Computed values

Compound & Case & Functional & min. d(O–Cu), adsorbate O to surface Cu [angstrom] & Largest Δd(C-O) on adsorption [angstrom] & Largest Δd(Ga-O) on adsorption [angstrom] & Largest C-C bond length change upon adsorption [angstrom] \\
\hline
Ga(acac)3 on the bare copper (111) surface & 0.67 intact molecules per nm² & r2SCAN+rVV10 & 2.32 & 0.030 & 0.023 & -0.012 \\